DFT results

We ran r²SCAN on interstitial Cl in MoSi2 (space group I4/mmm) (under 1 bar of Cl2, if no compound forms) (remark: not checked against measurements) and found that its log10 of the solubility in Cl atoms per host atom (100 °C) is -116.5, its log10 of the solubility in Cl atoms per host atom (400 °C) is -66.4 and its log10 of the solubility in Cl atoms per host atom (800 °C) is -43.1.